[optB86b-vdW] Nb3Ru (Immm, no. 71): electronic density of states near the Fermi level (within about 0.2 eV) = 0.625 states/eV per atom, Fermi velocity averaged over the Fermi surface = 5.329 10⁵ m/s
[DFT-r2SCAN] W4GaC2As (P-6m2): electronic density of states near the Fermi level (within about 0.2 eV) = 0.524 states/eV per atom
[DFT-PBEsol] Cd2SeTe (R-3m): electronic density of states near the Fermi level (within about 0.2 eV) = 0.341 states/eV per atom
[HSE06+D3(BJ)] HfNb2Te6 (P-31m, no. 162): electronic density of states near the Fermi level (within about 0.2 eV) = 0.447 states/eV per atom
[SCAN] SrZn2GeP (I4mm, no. 107): electronic density of states near the Fermi level (within about 0.2 eV) = 0.180 states/eV per atom
[rev-vdW-DF2] Zr5VAu2 (P-4m2) (remark: not the ground state): electronic density of states near the Fermi level (within about 0.2 eV) = 0.920 states/eV per atom, near-E_F spin polarization = -14.43 %, highest spin magnetic moment among all atomic sites = 1.002 μB
[AM05] HfNi6Sn (P-6m2, no. 187): electronic density of states near the Fermi level (within about 0.2 eV) = 0.461 states/eV per atom
[DFT-PBEsol] TiMoS3Se (P3m1, no. 156): electronic density of states near the Fermi level (within about 0.2 eV) = 0.354 states/eV per atom